Formula & Space group & System & Method & Remark & Result \\
\hline
Cu & Fm3̄m & substitutional Ta-F pair (both on Cu sites), pair at r = 4.44 Å, sites 4.37 Å apart in the undistorted lattice, 1 matrix atom neighbouring both, periodic cell of 108 sites & r2SCAN & this method missed its lab check on indium's pairs in Cu and Ag; the interaction reaches far, so further shells and periodic images may matter & binding energy (positive for attraction) 0.077 eV \\
sapphire (Al₂O₃) & - & scandium atom occupying an aluminum lattice site, total magnetic moment 0 μB for q = 0 and 1 μB for q = -1 & HISS + one-dimensional multiphonon theory with HSE06 coupling & the carrier changes its orbital on the way; from an extrapolated curve; such values missed their lab check badly, and real capture can be far faster & direct MPE electron capture cross section at 300 K (initial charge 0) 2.2e-14 cm² \\
isolated GeO₂(110) slab of 2 cation planes built from the α-PbO₂-like Pbcn phase & - & indices defined for lattice constants 4.3, 5.3, 4.8 Å, nothing adsorbed & LDA on r2SCAN+rVV10 geometries & not checked against measurements & surface energy γ (mean of both faces) 1.41 J m⁻²; total energy referenced to the bulk rutile structure (space group P42/mnm) 808.0 meV per cation; E_rel of the parent bulk (ref. bulk rutile, P42/mnm) 91.3 meV per cation; magnitude of the vacuum-level offset between the two faces 0.00 eV \\
an O vacancy holding one H in amorphous In-Sc oxide (In:Sc = 5:1) & - & Fermi level at the conduction band minimum, against ½O2 and ½H2 & DD-PBE0 & a learned potential made the glass; not checked against measurements & standard deviation of the formation energy over sites, charge state +1 0.25 eV \\